{"formula": "MoH2(cyclo[CCHCHCHCH])Cp adsorbed on Si-terminated Mo3Si(110)", "xc": "r²SCAN+rVV10//rev-vdW-DF2", "remark": "the same calculation in rev-vdW-DF2 missed its lab check", "ΔEf (vs. Mo(s), CH4(g), H2(g)) [eV]": 10.68}
{"formula": "fluorine substituting for oxygen in amorphous InGaZnO4 with a low density of 5.53 g/cm³", "case": "averaged over sites, EF = CBM, ½F2 and ½O2 references", "xc": "r2SCAN", "remark": "a learned potential made the glass; not checked against measurements; some of its traps are shallow in r2SCAN, and may ionise in a larger cell", "E_form, charge state -1 [eV]": 0.33}
{"formula": "adsorbed Ta(NH2)F3 on ε-TaN(10-11) (N termination)", "xc": "optB88-vdW//rev-vdW-DF2", "remark": "the same calculation in rev-vdW-DF2 missed its lab check", "formation energy relative to Ta(s), HF(g), NH3(g) and H2(g) [eV]": -7.60}
{"formula": "Al(dmap)I adsorbed on Al-terminated θ-CuAl2(001)", "case": "dmap: 1-dimethylamino-2-propoxide", "xc": "optB88-vdW//rev-vdW-DF2", "remark": "the same calculation in rev-vdW-DF2 missed its lab check", "formation energy (against Al(s), CH4(g), H2O(g), NH3(g), HI(g) and H2(g)) [eV]": -0.04}
{"formula": "Al(CH3)2* on Al/Ni-terminated NiAl(110) precovered with 6.4 CH/nm²", "case": "cell cross-section 0.94 nm^2", "xc": "optB88-vdW//rev-vdW-DF2", "remark": "the same calculation in rev-vdW-DF2 missed its lab check on clean surfaces; the layer has a lower arrangement that the search missed", "ΔEf (vs. Al(s), CH4(g), H2(g)) [eV]": -0.22, "adsorption energy difference from the bare surface (positive if weaker) [eV]": -0.29}
{"formula": "interstitial H near the interfaces of SiO2 on 4H-SiC(0001) and (000-1)", "case": "1.2 Å into the amorphous SiO2 from interface 1, the Si face, (0001), of 4H-SiC against SiO2, bonded to 1 C at charge +2, bonded to 1 Si at charge -1, Fermi level at the VBM of 4H-SiC, against H2 molecules", "xc": "r2SCAN", "remark": "one site in one model; includes a wider rearrangement of the stack; not checked against measurements", "E_form(q = +2) [eV]": -1.19, "E_form(q = -1) [eV]": 1.71}
{"formula": "O_i in a-In-Ga-Zn-O (In:Ga:Zn = 5:1:6)", "case": "site relaxing to a peroxide at q = 0, d(O–Zn) = 2.04 Å and d(O–In) = 2.22 Å on the first O, d(O–In) = 2.36, 2.44, 2.47 Å on the second, EF = E_CBM, μ_O = ½E(O2)", "xc": "HSE06", "remark": "a learned potential made the glass; not checked against measurements, and a related check on crystals missed; a single hole may be bound too weakly; one site in one model; includes a lasting rearrangement of the glass", "E_form, charge state -1 [eV]": 0.54}
{"formula": "HfNI adsorbed on Hf/N-terminated HfN(100)", "xc": "RPBE//rev-vdW-DF2", "remark": "the same calculation in rev-vdW-DF2 missed its lab check; the program warned about an electronic state", "formation energy relative to Hf(s), HI(g), NH3(g) and H2(g) [eV]": -1.76}
{"formula": "ZrCpCl2 adsorbed on Si-terminated ZrSi2(021) (axes c < a < b)", "xc": "r²SCAN+rVV10//rev-vdW-DF2", "remark": "the same calculation in rev-vdW-DF2 missed its lab check", "formation energy relative to Zr(s), CH4(g), HCl(g) and H2(g) [eV]": -0.16}
{"formula": "Cl interstitial in amorphous Ga-Zn-O (Ga:Zn = 5:1)", "case": "at a site where it is a chloride anion at net charge -1, Cl bound to Ga neighbors at 2.28 and 2.60 Å, electron chemical potential at the CBM, μ_Cl = ½μ(Cl2)", "xc": "r2SCAN", "remark": "a learned potential made the glass; not checked against measurements; one site in one model", "E_form, charge state -1 [eV]": -1.08}
{"formula": "Ru(10-11) with adsorbed CH3C(CH)(O)O", "xc": "optB88-vdW//rev-vdW-DF2", "remark": "the same calculation in rev-vdW-DF2 missed its lab check", "E_f [CH4(g)/H2O(g)/H2(g) reference] [eV]": 2.14}
{"formula": "MoCpCl2 adsorbed on Mo(110)", "xc": "rev-vdW-DF2", "remark": "this method missed its lab check; some starts fell apart, so it may be short-lived", "formation energy relative to Mo(s), CH4(g), HCl(g) and H2(g) [eV]": 1.10}
{"formula": "Mo(CO)4 adsorbed on the Si-terminated (10-11) surface of hexagonal MoSi2", "xc": "RPBE//rev-vdW-DF2", "remark": "the same calculation in rev-vdW-DF2 missed its lab check", "formation energy relative to Mo(s), CH4(g), H2O(g) and H2(g) [eV]": 7.62}
{"formula": "CF2 adsorbed on Cu(111)", "xc": "optB88-vdW//rev-vdW-DF2", "remark": "the same calculation in rev-vdW-DF2 missed its lab check", "E_f [HF(g)/CH4(g)/H2(g) reference] [eV]": 3.12}
{"formula": "Al adatom on Ir(111)", "xc": "optB88-vdW//rev-vdW-DF2", "remark": "the same calculation in rev-vdW-DF2 missed its lab check", "ΔE_form vs. Al(s) [eV]": -1.30}
{"formula": "CH3N(C)CH2CN(CH)CH3 adsorbed on Ni(111)", "xc": "RPBE//rev-vdW-DF2", "remark": "the same calculation in rev-vdW-DF2 missed its lab check", "E_f [CH4(g)/NH3(g)/H2(g) reference] [eV]": 9.92}
{"formula": "F on O's site in amorphous In-Ga-Zn oxide (In:Ga:Zn = 4:1:1)", "case": "at an O site originally bonded to Zn at 1.96 Å, In at 2.09 Å, In at 2.14 Å, In at 2.20 Å, Fermi level at the conduction band minimum, against ½F2 and ½O2", "xc": "r2SCAN", "remark": "a learned potential made the glass; not checked against measurements; one site in one model", "E_form, charge state +1 [eV]": -1.46}
{"formula": "Al(CH3)Cp adsorbed on Al/Ir-terminated IrAl(110)", "xc": "RPBE//rev-vdW-DF2", "remark": "the same calculation in rev-vdW-DF2 missed its lab check", "ΔEf (vs. Al(s), CH4(g), H2(g)) [eV]": 5.41}
{"formula": "N on O's site in amorphous In-Ga oxide (In:Ga = 2:1)", "case": "at an O site originally bonded to Ga at 1.81 Å, In at 2.14 Å, In at 2.28 Å, Fermi level at the conduction band minimum, against ½N2 and ½O2", "xc": "HISS", "remark": "a learned potential made the glass; not checked against measurements, and a related check on crystals missed; a single hole may be bound too weakly; one site in one model", "E_form, charge state 0 [eV]": 4.45}
{"formula": "interstitial H near the interface of amorphous HfO2 on monolayer MoS2", "case": "5.9 Å into the amorphous HfO2 from interface 2, bonded to 1 O at charge +1, bonded to 2 Hf at charge -1, Fermi level at the VBM of monolayer MoS2, against H2 molecules", "xc": "HSE06+D3(BJ)", "remark": "one site in one model; not checked against measurements", "E_form(q = -1) [eV]": 3.80}
{"formula": "F on O's site in amorphous In-Zn oxide (In:Zn = 5:1)", "case": "at an O site originally bonded to In at 2.04 Å, In at 2.06 Å, In at 2.08 Å, Fermi level at the conduction band minimum, against ½F2 and ½O2", "xc": "DD-PBE0", "remark": "a learned potential made the glass; not checked against measurements; one site in one model; a lower form of another sort isn't counted", "E_form, charge state +1 [eV]": -1.29}
{"formula": "F on O's site in amorphous In-Zn oxide (In:Zn = 1:1)", "case": "at an O site originally bonded to In at 2.08 Å, In at 2.12 Å, In at 2.15 Å, Fermi level at the conduction band minimum, against ½F2 and ½O2", "xc": "r2SCAN", "remark": "a learned potential made the glass; not checked against measurements; one site in one model; may include the glass's own relaxation; in a larger cell the conduction band may take its electrons", "E_form, charge state -1 [eV]": -0.11}
{"formula": "interstitial H atom in the vicinity of the a-HfO2/a-InGaZn4O7 interface", "case": "0.7 Å into a-HfO2 from interface 2, q = +1: 1 O neighbors, q = -1: 1 In + 1 Zn neighbors, EF = E_VBM(a-InGaZn4O7), H2 molecule reference", "xc": "HSE06", "remark": "one site in one model; not checked against measurements", "E_form(q = +1) [eV]": -3.65}
{"formula": "one Cl atom replacing one O atom in amorphous In-Ga-Zn oxide (In:Ga:Zn atomic ratio 2:1:1)", "case": "averaged over sites, EF = CBM, ½Cl2 and ½O2 references", "xc": "HISS", "remark": "a learned potential made the glass; not checked against measurements; some of its traps are shallow in r2SCAN, and may ionise in a larger cell", "E_form, charge state -1 [eV]": 2.81}
{"formula": "F interstitial in amorphous In-Ga-O (In:Ga = 1:5)", "case": "mean over 8 sites with 1 In + 1 Ga around the defect's anion, Fermi level at the conduction band minimum, against ½F2", "xc": "HSE06", "remark": "a learned potential made the glass; not checked against measurements", "E_form, charge state -1 [eV]": -3.36}
{"formula": "Si-terminated C49-TiSi2(021) slab (cell edges a < c < b) with adsorbed CH3NCH", "xc": "optB88-vdW//rev-vdW-DF2", "remark": "the same calculation in rev-vdW-DF2 missed its lab check", "E_f [CH4(g)/NH3(g)/H2(g) reference] [eV]": 1.64}
{"formula": "Rh(acac) adsorbed on Al/Rh-terminated RhAl(110)", "case": "acac: acetylacetonate", "xc": "r²SCAN+rVV10//rev-vdW-DF2", "remark": "the same calculation in rev-vdW-DF2 missed its lab check", "formation energy relative to Rh(s), CH4(g), H2O(g) and H2(g) [eV]": 5.27}
{"formula": "interstitial F in amorphous In-Zn oxide (In:Zn = 2:1)", "case": "at a site where it rests at charge -1 as a fluoride ion, with F bonded to In at 2.13 Å, Zn at 2.25 Å, Zn at 2.30 Å, Fermi level at the conduction band minimum, against ½F2", "xc": "DD-PBE0", "remark": "a learned potential made the glass; not checked against measurements; one site in one model", "E_form, charge state -1 [eV]": -3.19}
{"formula": "N adatom on the Si-terminated (10-12) surface of NbSi2", "xc": "r²SCAN+rVV10//rev-vdW-DF2", "remark": "the same calculation in rev-vdW-DF2 missed its lab check; the surface itself rearranges", "formation energy w.r.t. NH3(g) + H2(g) [eV]": -0.27}
{"formula": "CH2CN(CH2)CH2* on Si-terminated NiSi2(111)", "xc": "RPBE//rev-vdW-DF2", "remark": "the same calculation in rev-vdW-DF2 missed its lab check", "E_f [CH4(g)/NH3(g)/H2(g) reference] [eV]": 5.98}
{"formula": "F-for-O substitution in amorphous In-Zn oxide with 1 In to every 5 Zn", "case": "on O site, pre-defect bond distances to Zn/In/In = 1.98/2.09/2.10 Å, EC − EF = 0, w.r.t. ½F2 and ½O2", "xc": "HSE06 (relaxed in HSE06)", "remark": "a learned potential made the glass; not checked against measurements; one site in one model", "E_form, charge state +1 [eV]": -1.62}
{"formula": "cyclo[CCCH2CH2CCHCHCH2](ads) on Rh(211)", "xc": "r²SCAN+rVV10//rev-vdW-DF2", "remark": "the same calculation in rev-vdW-DF2 missed its lab check; the slab's lower magnetic state isn't used", "formation energy w.r.t. CH4(g) + H2(g) [eV]": 7.62}